Calculations on the oxygen-containing 70° asymmetric GB with boundary planes (10 $\bar{6}$ $\bar{4}$ 1) and (8 $\bar{6}$ $\bar{2}$ $\bar{9}$) in hcp ruthenium (lowest arrangement found, 7.94 solute atoms per nm²) with RPBE (remark: not checked against measurements; the solute changed the boundary's structure) yield a mean E$_{seg}$ per solute from the lowest-energy site in bulk Ru, negative if bound of -2.58 eV.